First-principles data

cerium-doped tetragonal-phase HfO<sub>2</sub> (P42/nmc), doping level 6.25% of cation sites, in-plane lattice fixed to the polar phase's (111) plane at -2% biaxial strain, most stable orientation of this phase, one Hf<sub>30</sub>Ce<sub>2</sub>O<sub>64</sub> special quasirandom structure by r²SCAN+rVV10 (remark: the tetragonal cell is distorted, and is tetragonal only on average) -> Born effective charge Z* of Ce (average) 5.39 e, Born effective charge Z* of Hf (average) 5.11 e, Born effective charge Z* of O (average) -2.56 e
polar orthorhombic (Pca21) Hf0.5Zr0.5O2 with Ce on 6.25% of the cation sites, (001) film at +3% biaxial strain, one quasi-random Hf15Zr15Ce2O64 cell by r²SCAN+rVV10 -> Born effective charge Z* of Ce (average) 5.47 e, Born effective charge Z* of Hf (average) 5.28 e, Born effective charge Z* of Zr (average) 5.35 e, Born effective charge Z* of O (average) -2.66 e